Simulation summary

formula & symmetry & system & functional & result & measured \\
\hline
Zn4Se3S & R3m & - & DFT (r2SCAN) & D_calc 5.02 g/cm³; energy relative to the most stable decomposition products 9 meV per atom; cohesive energy per atom 2.93 eV atom⁻¹ & - \\
Mg2FeH6 & Fm-3m & - & DFT (r2SCAN) & D_calc 2.85 g/cm³; energy relative to the most stable decomposition products -132 meV per atom; cohesive energy per atom 2.78 eV atom⁻¹ & density = 2.72 g/cm³ \\
Na4BaAs2 & R-3m & - & r2SCAN+rVV10 & D_calc 3.38 g/cm³; energy relative to the most stable decomposition products 18 meV per atom; cohesive energy per atom 2.60 eV atom⁻¹ & - \\
Zn₅Cu₄Sr₂ & Fmmm & - & DFT (r2SCAN) & D_calc 6.26 g/cm³; cohesive energy per atom 2.56 eV atom⁻¹; density of states at the Fermi level 0.439 per eV per atom & - \\
ordered Ga₀.₅Al₀.₅Bi & I4̄2d & - & r2SCAN+rVV10 & D_calc 6.73 g/cm³; energy relative to the most stable decomposition products 19 meV per atom; cohesive energy per atom 2.95 eV atom⁻¹; density of states at the Fermi level 0.00 per eV per atom & - \\
MgCr2B2 & I4/mmm & - & DFT (r2SCAN) & D_calc 4.42 g/cm³; energy relative to the most stable decomposition products 386 meV per atom; cohesive energy per atom 4.17 eV atom⁻¹; density of states at the Fermi level 0.46 per eV per atom & - \\
Pd₄Ca₃P₄ & Pmmm & - & DFT (r2SCAN) & D_calc 5.54 g/cm³; energy relative to the most stable decomposition products -4 meV per atom; cohesive energy per atom 4.35 eV atom⁻¹; density of states at the Fermi level 0.29 per eV per atom & - \\
C15 Ni₂Hf & - & - & DFT-PBEsol & D_calc 12.32 g/cm³; energy relative to the most stable decomposition products 33 meV per atom; density of states at the Fermi level 0.65 per eV per atom & - \\
CoSr₄SbO₈ & Cmmm & spin polarisation off & DFT (r2SCAN) & D_calc 5.80 g/cm³; cohesive energy per atom 5.13 eV atom⁻¹ & - \\
BaTeS₃ & Pnma & - & DFT (r2SCAN) & D_calc 4.12 g/cm³; energy relative to the most stable decomposition products -44 meV per atom; cohesive energy per atom 3.70 eV atom⁻¹ & - \\
Ag₂F₅ & P1̄ & - & DFT (r2SCAN) & D_calc 5.30 g/cm³; energy relative to the most stable decomposition products -5 meV per atom; cohesive energy per atom 2.68 eV atom⁻¹ & - \\
mitrofanovite Pt3Te4 & R-3m & - & rev-vdW-DF2 & D_calc 10.88 g/cm³; energy relative to the most stable decomposition products -6 meV per atom; density of states at the Fermi level 0.31 per eV per atom & - \\
lithium niobite (NbLiO₂) & - & - & DFT (r2SCAN) & D_calc 5.75 g/cm³; energy relative to the most stable decomposition products -117 meV per atom; cohesive energy per atom 6.02 eV atom⁻¹ & - \\
La2RhGe3 & P6/mmm & - & DFT (r2SCAN) & D_calc 7.24 g/cm³; energy relative to the most stable decomposition products -35 meV per atom; cohesive energy per atom 5.13 eV atom⁻¹; density of states at the Fermi level 0.49 per eV per atom & - \\
AlRuMn₂ & F4̄3m & - & DFT (r2SCAN) & D_calc 7.12 g/cm³; energy relative to the most stable decomposition products 17 meV per atom; cohesive energy per atom 4.47 eV atom⁻¹; density of states at the Fermi level 0.34 per eV per atom & - \\
SrTlF₅ & C2/c & - & DFT (r2SCAN) & D_calc 6.85 g/cm³; energy relative to the most stable decomposition products -3 meV per atom; cohesive energy per atom 4.18 eV atom⁻¹ & - \\
Cd₃Te₂Se & P3m1 & - & r2SCAN+rVV10 & D_calc 5.71 g/cm³; energy relative to the most stable decomposition products 16 meV per atom; cohesive energy per atom 2.51 eV atom⁻¹ & - \\
Mn₃Sb₅O₉I₃ & P1̄ & - & r2SCAN+U+rVV10 & D_calc 5.34 g/cm³; energy relative to the most stable decomposition products -15 meV per atom & - \\
sulvanite-type TaCu₃Se₄ & - & - & r2SCAN+rVV10 & D_calc 6.46 g/cm³; energy relative to the most stable decomposition products -70 meV per atom; cohesive energy per atom 4.49 eV atom⁻¹ & - \\
Al₂CaAs₂O₇ & R32 & - & DFT (r2SCAN) & D_calc 3.41 g/cm³; energy relative to the most stable decomposition products 18 meV per atom; cohesive energy per atom 5.41 eV atom⁻¹ & - \\
Ag2BeSiTe4 & I-4 & - & r2SCAN+rVV10 & D_calc 5.74 g/cm³; energy relative to the most stable decomposition products 4 meV per atom; cohesive energy per atom 3.31 eV atom⁻¹ & - \\
CdCu₂Br₄ & I4̄2m & - & r2SCAN+rVV10 & D_calc 5.10 g/cm³; energy relative to the most stable decomposition products 62 meV per atom; cohesive energy per atom 2.81 eV atom⁻¹ & - \\
K3SiTe3 & C2/m & - & DFT (r2SCAN) & D_calc 3.32 g/cm³; energy relative to the most stable decomposition products -84 meV per atom; cohesive energy per atom 2.99 eV atom⁻¹ & density = 3.36 g/cm³ (monoclinic, directly measured) \\
NiAs-type TiS & - & - & DFT (LDA) & D_calc 4.77 g/cm³; energy relative to the most stable decomposition products 45 meV per atom; density of states at the Fermi level 0.63 per eV per atom & density = 4.46 g/cm³ (hexagonal, theoretical density) \\
BiGa₂Sb & I4̄2d & - & optB86b-vdW & D_calc 6.32 g/cm³; energy relative to the most stable decomposition products 29 meV per atom; density of states at the Fermi level 0.04 per eV per atom & - \\
β-BiCsS₂ & - & - & r2SCAN+rVV10 & D_calc 5.07 g/cm³; energy relative to the most stable decomposition products 30 meV per atom; cohesive energy per atom 3.27 eV atom⁻¹ & - \\
Mn3Ir5 & Cmmm & - & DFT (r2SCAN) & D_calc 16.97 g/cm³; energy relative to the most stable decomposition products 37 meV per atom; cohesive energy per atom 5.99 eV atom⁻¹; density of states at the Fermi level 0.77 per eV per atom & - \\
NaK₂Cl₃ & P3̄m1 & - & r2SCAN+rVV10 & D_calc 2.11 g/cm³; energy relative to the most stable decomposition products 16 meV per atom; cohesive energy per atom 3.38 eV atom⁻¹ & - \\
beta-VTeO₄ & P2₁/c & - & r2SCAN+U & D_calc 4.95 g/cm³; energy relative to the most stable decomposition products 10 meV per atom & - \\
K2NiF4-type ZrBa₂O₄ & - & - & DFT (r2SCAN) & D_calc 6.02 g/cm³; energy relative to the most stable decomposition products -9 meV per atom; cohesive energy per atom 6.38 eV atom⁻¹ & - \\
Mo₂ZnO₄ & Ima2 & - & DFT (r2SCAN) & D_calc 6.96 g/cm³; energy relative to the most stable decomposition products 67 meV per atom; cohesive energy per atom 5.23 eV atom⁻¹; density of states at the Fermi level 0.08 per eV per atom & - \\
mullite-type Mn₂YO₅ & - & - & r2SCAN+U & D_calc 5.28 g/cm³; energy relative to the most stable decomposition products -46 meV per atom & - \\